crystal; system; method; remark; Bader charge of the reacting Mo atom at the transition state [e]; Bader charge of the reacting Ta atom at the transition state [e]; Bader charge of the reacting N atom at the transition state [e]
clean molybdenum (110) surface; reaction Ta(NtBu)(NMe2)3 → Ta(NMe2)3* + NtBu* (Ta(NtBu)(NMe2)3 = (tert-butylimido)tris(dimethylamido)tantalum), slab cell with a surface area of 1.12 nm²; r2SCAN+rVV10; crowded by its periodic images; 0.21; 1.57; -1.27